DFT results

zinc-blende aluminium phosphide, +3% axial strain along [001] at fixed cross-section
functional: DFT-PBE
static dielectric constant ε_0: 10.6
lab value: unstrained AlP (zincblende, F-43m): static permittivity = 9.8 (298 K)